- SrCuTaS₄ [No. 11], Pd-for-Cu substitution, 1 in 4: MACE-MPA-0 (machine-learned potential) substitution energy 0.37 eV
- Ca₂MnNi₄As₃ [No. 115], neutral Ni vacancy (site 2 of 3), 30-atom cell: r²SCAN (remark: not the ground state) D(E) averaged from about 0.4 eV below to about 0.4 eV above E_F 0.573 states/eV per atom, spin polarization near the Fermi level 2.31 %, total spin moment m_s of the cell 12.21 μ_B, max. atomic spin moment m_s 3.890 μ_B
- RbK₂Nb₃O₉ [No. 156]: PBEsol (remark: doubtful) directionally averaged hole effective mass (harmonic mean) 1.670 m0
- YLuGe₂O₇ [No. 5]: HSE06 calculated width of the largest electronic gap close to E_F 5.728 eV, calculated HOMO-LUMO gap 5.728 eV